a shorted capacitor of wurtzite Zn0.67Mg0.33O (0001) between W-ended WN(0001) electrodes, 8 cation planes thick, ordered alloy with zigzag chains of the rarer cation, NiAs-type WN strained to fit the film, single domain, planes counted from the interface that the polarization points away from / r2SCAN+rVV10 (remark: not checked against measurements; an interface reacted) / DOS(EF) of cation plane 1: 0.032 per eV per cation / DOS(EF) of cation plane 2: 0.011 per eV per cation / DOS(EF) of cation plane 3: 0.0079 per eV per cation / DOS(EF) of cation plane 4: 0.0050 per eV per cation / DOS(EF) of cation plane 5: 0.0050 per eV per cation / DOS(EF) of cation plane 6: 0.0084 per eV per cation
splitting of Hf(OH)F2-OHf(OH)3 (HfO2 model cluster) at the Hf–O bond by H2O2 (its O–O bond remaining unbroken) under aqueous conditions, with 3 extra explicit water molecules and 1 M etchant, route where the new group first attaches to the metal / PBE0-D3(BJ)/SMD//B3LYP-D4 (remark: this method missed its lab check; the metal has fewer neighbors than in many solids, so may react far more easily than its film; the metal may hold too few waters; ωB97M-V's barriers on metals are below measured ones; forms with a further bridge, which can be much lower, were left out) / Gibbs energy of activation at 25 °C taken as the largest increase from the reactants or any preceding minimum: 60.8 kJ mol⁻¹ / log10(k_Eyring/s⁻¹) per bond at 25 °C with 1 mol/L etchant: 2.1